DFT results

Within PET-MAD-S 1.6 (machine-learned potential), a neutral Si vacancy defect (3-fold site) in yttrium aluminum silicide YAlSi2 [P-3m1, No. 164] (32-atom simulation cell, with respect to the elemental phases) is found to have a defect formation energy of -0.1 eV.